Simulation summary

* amorphous InGaZnO4 with an O vacancy: HSE06 (relaxed in HSE06) (remark: a learned potential made the glass; not checked against measurements) standard deviation over samples of the long-range migration barrier from the deepest site, charge +2 0.13 eV
* oxygen vacancy in amorphous mixed In–Ga oxide, metal ratio In:Ga = 1:5: HISS (remark: a learned potential made the glass; not checked against measurements) standard deviation over samples of the long-range migration barrier from the deepest site, charge +2 0.25 eV
* interstitial hydrogen in amorphous indium gallium zinc oxide (In:Ga:Zn = 3:1:2): DD-PBE0 (remark: a learned potential made the glass; the activation energy is too high, to judge by measurements) standard deviation over samples of the long-range migration barrier from the deepest site, charge +1 0.17 eV
* interstitial hydrogen in amorphous indium gallium zinc oxide (In:Ga:Zn = 1:3:6): hybrid DFT (HSE06) (remark: a learned potential made the glass; the activation energy is too high, to judge by measurements) standard deviation over samples of the long-range migration barrier from the deepest site, charge +1 0.08 eV